First-principles data

Task: estimate the r²SCAN0 result for cubic antiperovskite Ca3SnO (+1.5% (110) biaxial strain).
Answer: calculated minimum direct band gap 1.207 eV, elastic strain energy 4.633 meV per atom and half-trace of the in-plane stress tensor (compression negative) 2.164 GPa

Task: estimate the rVV10 result for Sc2SeTe2 (R-3m).
Answer: calculated minimum direct band gap 0.950 eV

Q: What does GW (G₀W₀@r²SCAN) give for VRhSn (F-43m) (at the lattice parameters of TaRhSn)?
A: The calculated minimum direct band gap is 1.318 eV.

Task: estimate the r²SCAN+D3(BJ) result for InAl5N4As2 (R3).
Answer: calculated minimum direct band gap 1.892 eV